When the reaction Si-CH3 + CH3OH → Si-OCH3 + CH4 of one molecule with one Si-CH3 bond in non-crystalline SiCN hydrogenated to 39 at.% H (cell formula Si36N22C28H54) (scission of a representative 1.87 Å bond, with 1 N and 3 C around the attacked silicon and 3 H and 1 Si around the leaving carbon, whose other bonds lie 111°, 111° and 112° from it) is calculated with r2SCAN+rVV10 (remark: the glass is a bond-switching model), the zero-point correction to the energy of the molecule beside the bond before it reacts (relative to the free gas and the empty glass) is 0.07 eV, the zero-point correction to the transition-state energy (relative to the free gas and the empty glass) is -0.09 eV and the zero-point correction to the reaction energy (from the free gas and the empty glass, with the by-product removed to the gas) is -0.02 eV.